DFT results

crystal & space group & case & theory & result \\
\hline
Pt$_{2}$Cu & - & (001) slab, roughly 11 Å in thickness, outermost Pt sites occupied by Ni & r2SCAN & net moment 0.3 μB per atom \\
PdAl4Si & I41/amd & (110) surface, 6.3 Å film & HSE06 & computed band gap 0.0 eV \\
Li3Ag3Au5 & Cm & - & OFR2 & density of states within about 0.4 eV of the Fermi level 0.259 states/eV per atom \\
Rh$_{2}$CoAl$_{3}$ & P4/mmm, no. 123 & - & vdW-DF2 & density of states within about 0.2 eV of the Fermi level 0.297 states/eV per atom; spin polarisation near the Fermi level 20.09 %; largest spin moment on one atom 0.324 μB \\